Calculations on RuO4 adsorbed on amorphous SiO<sub>2</sub> surface with 4.1 F atoms per nm² (lateral cell area 1.45 nm², under 10 Pa of gas) with transition-state theory on rev-vdW-DF2//r²SCAN+rVV10 (remark: not checked against measurements; one patch of a glass that a learned potential made; the slab has a lower form) yield a log10 of the equilibrium fractional coverage by the intact molecule, ignoring reactions (250 °C) of -8.2. Calculations on (cyclopentadienyl)tris(dimethylamido)hafnium adsorbed on a full inhibitor layer of 2,2,6,6-tetramethyl-3,5-heptanedione (enol) (bound by Hthd + NH2* → C11H19O2* + NH3; 1.7 per nm²) on amorphous Si3N4 with 4.3 NH2 and 4.3 NH per nm² (1.16 nm² cell, gas at 10 Pa) with transition-state theory on rev-vdW-DF2//r²SCAN+rVV10 (remark: not checked against measurements; one patch of a glass that a learned potential made; the slab has a lower form; with estimated vibrations) yield a log10 of the equilibrium fractional coverage by the intact molecule, ignoring reactions (250 °C) of -9.6. Calculations on tetrakis(dimethylamido)hafnium adsorbed on a full inhibitor layer of acetic acid (bound by AcOH → C2H3O2* + ½ H2; 7.6 per nm²) on clean Ru(0001) surface (lateral cell area 1.57 nm², under 10 Pa of gas) with transition-state theory on rev-vdW-DF2//r²SCAN+rVV10 (remark: not checked against measurements; with estimated vibrations) yield a log10 of the equilibrium fractional coverage by the intact molecule, ignoring reactions (250 °C) of -11.4. With transition-state theory on r²SCAN+rVV10, we obtain for MoCl5 adsorbed on a full inhibitor layer of trimethylamine (bound by NMe3 → C3H8N* + ½ H2; 3.4 per nm²) on bare W(110) (1.48 nm² cell, gas at 10 Pa) (remark: not checked against measurements; with estimated vibrations) a log10 of the equilibrium fractional coverage by the intact molecule, ignoring reactions (400 °C) of 0.0.